Simulation summary

HSE06 on r²SCAN geometries run on SiC (F-43m), interstitial He at the C core of the 90° Shockley partial, Burgers vector 1/6⟨112⟩, line along ⟨110⟩, glide plane (111), core structure: glide set, with the double-period reconstruction, one defect per 12.3 Å of line (remark: the same calculation in r2SCAN missed its lab check in Si) finished: E_b to the dislocation (E_b > 0 attractive), E_F − E_VBM = 0.55 eV = 1.15 eV, E_b to the dislocation (E_b > 0 attractive), E_F − E_VBM = 2.23 eV = 1.15 eV